Calculated properties

At the revTPSS level, a (110) slab of rock-salt calcium selenide (space group Fm-3m, #225) (6.3 Å thick film) shows an ionization energy of 4.00 eV.
According to PBE, zinc at the palladium position in PtPdSi (space group C2/m, #12) (1 in every 8 substituted) (remark: doubtful: it includes the strain energy of another functional's geometry) has a substitution energy of 1.38 eV.
According to PBEsol, a (11-20) slab of TiWTaC3 (space group P3m1, #156) (7.7 Å thick film) has a work function of 4.18 eV.
At the PBE level, Ba2MnO3 (space group C2/c, #15) (remark: not the ground state) shows a lowest optical phonon at the zone centre (negative if imaginary) of 50.92 cm⁻¹.